First-principles data

At the r2SCAN level, Ag2TeI6 (space group P-31m) shows a net spin moment of 0.0 μ_B/atom. According to r2SCAN, Al3PSe3 (space group C2221) has a net spin moment of 0.0 μ_B/atom. At the r2SCAN level, Co6Mn2MgGe4 (space group P6/mmm) shows a density of 7.42 g/cm³, an energy above the lowest-energy combination of other phases of 181 meV per atom and a cohesive energy Ec of 4.05 eV atom⁻¹. At the r²SCAN+rVV10 level, Ba4Sb2B2Se9 (space group P2/m) shows an average volume per atom of 29 Å³ per atom. According to r²SCAN+rVV10, Eu2BS3Br (space group Cc) has a max. atomic moment of 6.84 Bohr magnetons, a spontaneous magnetization of 0.97 T and an E(lowest non-FM order) − E(FM) of 8 meV per magnetic atom. At the r²SCAN+rVV10 level, Cu3KO4 (space group P4/mmm) shows an E_f of -0.9 eV atom⁻¹. At the r2SCAN level, Ga3Zr5 (space group P63/mcm) shows an average volume per atom of 20 Å³ per atom. According to PBE, LaLi8Si4 (space group I4/mmm) has a net spin moment of 0.0 μ_B/atom.